Simulation summary

At the HSE06 level, H interstitial close to the Si(001)/Si₄O₅N₂ interface (within amorphous Si₄O₅N₂, 4.3 Å off interface 1, attached to 1 N in charge state q = +1, to 1 Si in charge state q = -1) (remark: one site in one model; one charge is only metastable; this method missed its lab check) shows a thermodynamic transition level ε(0/-1) relative to the valence band maximum of amorphous Si₄O₅N₂ of 1.92 eV and an E_CBM(a-Si₄O₅N₂) − ε(0/-1) of 4.08 eV.